DFT results

1. Cd1 F6 Rh1 in P$\bar{3}$1c, #163: GAM net magnetic moment μ 0.12 μB/atom
2. C11b Cr$_{2}$Al, -1% strain applied along the [100] axis: DFT-HSE06 density of states within about 0.2 eV of the Fermi energy 0.469 states/eV per atom, Fermi velocity averaged over the Fermi surface 4.869 10⁵ m/s
3. C2 Cd1 Mg1 N4 in R$\bar{3}$m, #166, same cell size and shape as MgZnC$_{2}$N$_{4}$: DFT-PBEsol avg. NN distance r$_{NN}$ 1.461 angstrom, average nearest-neighbor distance at the 6-coordinate Cd site 2.238 angstrom
4. ordered Ge$_{0.875}$Si$_{0.125}$ in P$\bar{4}$m2, #115, -1% strain applied along the [100] axis: PET-OMAD-S (machine-learned potential) lowest zone-center optical phonon frequency (negative if imaginary) 67.55 cm-1
5. Al5 Ni2 Ru1 Ti2 in P4/mmm, #123: DFT-PBEsol density of states within about 0.2 eV of the Fermi energy 0.642 states/eV per atom, modulus of rigidity (Hill average) 75.61 GPa, polycrystalline Young's modulus (Hill) 193.5 GPa, elastic stiffness c11 231.9 GPa, elastic stiffness c12 98.88 GPa, elastic stiffness c13 123.0 GPa
6. Hf3 Y4 in I4/mmm, #139, +3% equibiaxial strain in (001): optB88-vdW (remark: doubtful: the average over energy may be far from the value at the Fermi level itself, and can even change the other way) density of states within about 0.2 eV of the Fermi energy 1.709 states/eV per atom
7. Li1 Sb1 Sr1 in P6$_{3}$/mmc, #194: optPBE-vdW electron effective mass 0.37 m₀
8. In1 Mn2 O7 Y1 in Imma, #74: DFT-r2SCAN net magnetic moment μ 0.55 μB/atom
9. Cu1 Ni1 Rh4 Ru6 in P3m1, #156: DFT-PBEsol density of states within about 0.4 eV of the Fermi energy 1.121 states/eV per atom
10. Al1 As7 Ga2 In5 P1 in Pm, #6, -4.5% equibiaxial strain in (100): DFT-HSE06 lattice parameter a 8.625 angstrom, b lattice parameter 3.993 angstrom, lattice parameter c 11.33 angstrom, D$_{calc}$ 5.517 g/cm^3, avg. NN distance r$_{NN}$ 2.486 angstrom, minimum first-shell distance around Ga 2.418 angstrom
11. Ga1 Hf1 Pd1 Ru1 in F$\bar{4}$3m, #216: DFT-PBEsol lowest zone-center optical phonon frequency (negative if imaginary) 151.6 cm-1
12. Nb3Pd4Si4 in Immm: DFT-PBEsol bulk elastic modulus 196 GPa
13. Pd7 Sn3 in C2/m, #12, +3% equibiaxial strain in (001): optB86b-vdW density of states within about 0.2 eV of the Fermi energy 0.433 states/eV per atom
14. wurtzite magnesium selenide, -1.5% strain applied along the [1$\bar{1}$00] axis: DFT-PBEsol ⟨ε$_{⊥}$⟩ 0.551 %
15. Al3 Fe8 in R$\bar{3}$m, #166, ferromagnetic order: DFT-PBEsol density of states within about 0.4 eV of the Fermi energy 0.831 states/eV per atom, spin polarisation in the vicinity of the Fermi level -20.18 %, maximum local spin moment 2.335 μB
16. Cl2 Nb1 S1 in C2, #5: r2SCAN+D3(BJ) (remark: doubtful) electron effective mass 1.76 m₀
17. Mo2 Re1 S8 Sn1 in Pmm2, #25, ordering with Pmm2 symmetry, 0% of pairs unlike: r2SCAN+D3(BJ) lattice parameter a 3.221 angstrom, b lattice parameter 12.18 angstrom, lattice parameter c 5.809 angstrom, D$_{calc}$ 5.491 g/cm^3, avg. NN distance r$_{NN}$ 2.412 angstrom
18. SrMgZrVO6 in F-43m: DFT-PBEsol volume 12.2 Å^3/atom
19. Ba3CaRu2Se9 in P-3m1: DFT-r2SCAN volume 27.0 Å^3/atom
20. Nb2Co2SiGe in P-4m2, +1.2% uniaxial strain along [001]: DFT-HSE06 ⟨ε$_{⊥}$⟩ -0.305 %
21. PbTaNbV2O11 in R3m, -2% biaxial strain in the (0001) plane: DFT-PBEsol volume 14.8 Å^3/atom
22. ordered Rb$_{0.5}$K$_{0.5}$P$_{3}$ in I422, #97: DFT-PBEsol (remark: without LO-TO splitting) maximum zone-center phonon frequency (no LO-TO splitting) 781 cm-1
23. CaHfO$_{3}$ (calcium hafnate) in P6$_{3}$/mmc, #194: DFT-r2SCAN D$_{calc}$ 6.330 g/cm^3, avg. NN distance r$_{NN}$ 2.123 angstrom, lattice parameter a 5.775 angstrom, lattice parameter c 14.53 angstrom, Ca-site bond distance averaged over the first neighbor shell 2.808 angstrom
24. C14H8S2 in P21/c, at 4 GPa: r2SCAN+D3(BJ) electron effective mass 1.40 m₀